Calculated properties

compound; space group; case; method; remark; result
(100) tetragonal SrAg2Si2 surface; I4/mmm; 4.4-Å-thick slab; r2SCAN+D3(BJ); doubtful; mean density of states in a window of roughly ±0.2 eV centred on E_F 0.688 states/eV per atom
(100) monoclinic TiTaGe2Si2 surface; C2; 8.5-Å-thick slab; PBEsol; -; mean density of states in a window of roughly ±0.2 eV centred on E_F 0.564 states/eV per atom
Pt2Ni3; -; (100) thin film, approximately 8 Å thick, {211} in cubic notation, with gold replacing the outermost platinum; optB88-vdW; -; "mean density of states in a window of roughly ±0.2 eV centred on E_F 1.593 states/eV per atom; electron spin polarization in an energy window around E_F -72.97 %; max. atomic spin moment m_s 0.734 μ_B"
ScIr3; -; (111) thin film, roughly 9 angstroms thick; PBEsol; -; mean density of states in a window of roughly ±0.2 eV centred on E_F 1.011 states/eV per atom
(010) monoclinic LiMg2Sn surface; Cm; 6.7-Å-thick slab; PBEsol; -; mean density of states in a window of roughly ±0.2 eV centred on E_F 0.314 states/eV per atom
(11-20) δ-WN surface; -; 5.7-Å-thick slab; PBEsol; -; mean density of states in a window of roughly ±0.2 eV centred on E_F 0.335 states/eV per atom
(100) tetragonal CsRb surface; P4/mmm; 13.9-Å-thick slab; PBE; -; mean density of states in a window of roughly ±0.2 eV centred on E_F 1.140 states/eV per atom
TiTaSi4; Amm2; (010) surface, 5.3 Å film; PBE; -; mean density of states in a window of roughly ±0.2 eV centred on E_F 0.656 states/eV per atom
HfSnSe4; C2/m; sheet, 1 layer; PBE+D3(BJ); -; mean density of states in a window of roughly ±0.2 eV centred on E_F 0.203 states/eV per atom
beta-CoAl; -; -; PBEsol; -; "mean density of states in a window of roughly ±0.2 eV centred on E_F 0.424 states/eV per atom; average Fermi velocity 3.221 10⁵ m/s"
(100) γ-Nb4N3 surface; I4/mmm; 8.7-Å-thick slab; PBEsol; -; mean density of states in a window of roughly ±0.2 eV centred on E_F 0.599 states/eV per atom
(001) rutile-type OsO2 surface; -; 6.4-Å-thick slab; PW91; -; mean density of states in a window of roughly ±0.2 eV centred on E_F 0.539 states/eV per atom